Calculated properties

According to r2SCANh, LuBi17Sc6O36 [P1, no. 1] has a magnetic moment per atom of 0.00 Bohr magnetons per atom.
According to HSEsol, Sr8Hg8OS15 [P1, no. 1] has a magnetic moment per atom of 0.00 Bohr magnetons per atom.
At the r2SCAN+U level, V2Mo2O11 [Pnma, no. 62] shows a magnetic moment per atom of 0.00 Bohr magnetons per atom.
According to r²SCAN, TiTc2 [I4/mmm, no. 139] has a magnetic moment per atom of 0.00 Bohr magnetons per atom.
According to r2SCAN+U, CrW12Mo11O48 [Cmmm, no. 65] has a magnetic moment per atom of 0.67 Bohr magnetons per atom.
At the r²SCAN level, Ag8V7ReF48 [R-3, no. 148] (remark: the magnetic order is undecided) shows a magnetic moment per atom of 0.03 Bohr magnetons per atom.
According to HSE, Zn4B6O13 [I-43m, no. 217] has a magnetic moment per atom of 0.00 Bohr magnetons per atom.
At the revTPSS level, Mg2Pd5Pt4 [P-1, no. 2] shows a magnetic moment per atom of 0.00 Bohr magnetons per atom.
According to HSE, n = 3 Ruddlesden-Popper Ca4Ti3O10 has a magnetic moment per atom of 0.00 Bohr magnetons per atom.
According to r2SCAN+rVV10, Pd2CuAl4 [R-3m] has a magnetic moment per atom of 0.00 Bohr magnetons per atom.
According to HSE, Cu2CdGeTe2Se2 [C2, no. 5] has a magnetic moment per atom of 0.00 Bohr magnetons per atom.
According to HSE06+D3, Cu2ZnSnTe2Se2 [C2, no. 5] has a magnetic moment per atom of 0.00 Bohr magnetons per atom.